Calculated properties

DFT (PBEsol) predicts that NaLa2TaO6 (space group P21/c) (+0.8% biaxial strain in the (100) plane) (remark: doubtful) has a directionally averaged hole effective mass (harmonic mean) of 2.934 mₑ.

r2SCAN+D3(BJ) predicts that Pd₅SnTe₂ (space group I4/mmm, tetragonal) (+2% biaxial strain in the (001) plane) has a relative change in the (001) interplanar spacing of -2.123 %.

r2SCAN meta-GGA gives Sc3Sn (space group Pm-3m) an electronic density of states near the Fermi level (within about 0.2 eV) of 2.011 states/eV per atom, an average Fermi velocity of 2.051 10⁵ m/s, a Hill-averaged shear modulus GH of 29.58 GPa, a modulus of elasticity (Hill average) of 77.43 GPa, an elastic stiffness coefficient c11 of 91.51 GPa and an elastic stiffness coefficient c12 of 55.37 GPa.

MACE-MPA-0 (machine-learned potential) predicts that Ba₅Sb₂OSe (space group P4/mmm, tetragonal) has a cell volume per atom of 38 Å³/atom.

HSE06 hybrid DFT gives Ca₂TaZrO₆ (space group R3, rhombohedral) an electronic density of states near the Fermi level (within about 0.2 eV) of 0.251 states/eV per atom.

WC gives zinc-blende BeTe (+2.4% uniaxial strain along [110], other dimensions held) an electron effective mass m* of 0.36 mₑ.

HSE06 hybrid DFT gives KLiMoO₄ (space group I4̄, tetragonal) (on the lattice of KLiCrO4) a calculated band-gap energy of 6.2 eV.

rigid-ion Morse (force field) predicts that inverse spinel Mg₂TiO₄ (space group Imma, orthorhombic) (-1.5% biaxial strain in the (001) plane) has an E_strain of 3.149 meV atom⁻¹ and a mean biaxial stress (tension positive) of -3.121 GPa.